Calculated properties

Crystal; Symmetry; System; Method; Result
VNi2Ir; P4/mmm; (221) slab; DFT-r2SCAN; surface formation energy 2.77 J/m²
AlZr3N2; P63/mmc; (10-10) surface; r²SCAN+rVV10; surface formation energy 1.91 J/m²
AcTe; Fm-3m; -; r²SCAN+rVV10; bulk modulus K 58 GPa
NdTh2N3; Fddd; -; DFT-r2SCAN; bulk modulus K 170 GPa
AcSiSe3; P21/c; (10-1) slab; r²SCAN+rVV10; surface formation energy 0.61 J/m²
Ba4Nb2O9; P321; -; DFT-r2SCAN; formation energy per atom -3.18 eV/atom
SnBrCl; Pnma; interstitial H (H_{i}); the study of a defect in DD-RSH-CAM (with r²SCAN+rVV10's lattice and size correction); "acceptor charge transition level (CTL) of the defect above E_V in DD-RSH-CAM 2.24 eV; DD-RSH-CAM energy separation between the deepest defect level and the nearer of the VBM and CBM 1.68 eV; DD-RSH-CAM donor ionization energy of interstitial hydrogen (level below E_C) 1.68 eV; ΔE_form(H_i, q = +1, E_F = E_VBM) from DD-RSH-CAM with a H2(g) reservoir -0.43 eV"
Fe2Ni3; C2/m; -; r²SCAN+rVV10; "particle elongation (Gibbs–Wulff construction) 1.02; flatness of the minimum-surface-energy crystal shape 1.005; Wulff-averaged surface energy 2.66 J/m²; formation energy ΔE_f for a 5 nm crystallite 0.158 eV/atom; sphericity of the Wulff shape 0.95"
KCdBr3; C2/c; -; DFT-HSE06; computed electronic band gap 2.66 eV
Bi7InTi16O44; P1; -; r²SCANh; magnetization M 0.00 μB per atom
ZrGeTe3; R-3; -; DFT-r2SCAN; volume 31.2 Å³ per atom
KPt3Ga2; P6/mmm; -; DFT-r2SCAN; volume 18.4 Å³ per atom
HfTe2; P-3m1; scheme: MBD-FI, parts: layers; HSE06+TS; HSE06+TS exfoliation energy 26.6 meV Å⁻²
Ca3Ni4Sn4; I-43m; -; DFT-r2SCAN; "highest magnetic moment on any atom 0.29 Bohr magnetons; saturation magnetization 0.07 T; magnitude of the spin polarization at the Fermi level 22 %; min(E_non-FM) − E_FM 4 meV per magnetic atom"
HfZr2C3; P-3m1; (10-12) slab; DFT-r2SCAN; surface formation energy 1.77 J/m²
double perovskite Ca2FeOsO6; -; -; DFT-r2SCAN; bulk modulus K 178 GPa